[GGA-PBE] GeSiCSn (#160): mean atomic volume = 19.0 Å3/atom
[r2SCAN+D3(BJ)] Ga8Te3Se3S2 (#6): mean atomic volume = 25.9 Å3/atom
[GGA-PBE] HfZrN2 (hafnium zirconium nitride) (#12): mean atomic volume = 12.0 Å3/atom
[r2SCAN meta-GGA] IrNi2CuPtAl5 (#8): mean atomic volume = 14.1 Å3/atom